## (2×1) phase of H-covered Ge(001), reaction Si3H8(g) + H* → Si2H5* + SiH4(g) (exchange with a surface group; the molecule's Si atom gives one of its own H atoms to the leaving group, and takes the surface's) at a surface Ge atom, in-plane supercell area 2.56 nm²
HSE06-D3(BJ)//r2SCAN+rVV10 results
remark: not checked against measurements
adsorption energy before reaction (negative if bound): -0.69 eV
reaction energy (from the separated reactants to the separated products): -0.68 eV
reaction energy (from the separated reactants to the adsorbed products, before desorption): -0.94 eV
desorption energy of the gaseous product: 0.26 eV